crystal	space group	system	method	remark	hole mass (harmonic mean over directions) [m_e]
HInO2	Pmn21	-1.2% biaxial strain in the (001) plane	PBE	doubtful	1.402